Zr<sub>2</sub>Co<sub>3</sub>Si<sub>5</sub> (space group C2/c) by r²SCAN => lattice constant a 11.97 Å, lattice constant b 9.330 Å, lattice constant c 5.463 Å
Mg<sub>6</sub>Ga<sub>5</sub>Al(001) (space group Immm), thickness t = 12.8 Å by SCAN+rVV10 => work function 3.94 eV
SiAs, neutral As-on-Si antisite (site 2 of 3) in a sheet, 36-atom cell by mBEEF => work function 4.19 eV
Rh<sub>3</sub>Pt<sub>5</sub> (space group I4/mmm) by LDA => density of states within about 0.4 eV of the Fermi level 1.604 states/eV per atom